formula  symmetry  method  remark  highest magnetic moment on any atom [μ_B]  net magnetization [T]  modulus of the electron spin polarization P(E<sub>F</sub>) [%]
Sr<sub>2</sub>Y<sub>2</sub>CP<sub>2</sub>  Cm  r²SCAN  the magnetic order is undecided  0.03  0.02  1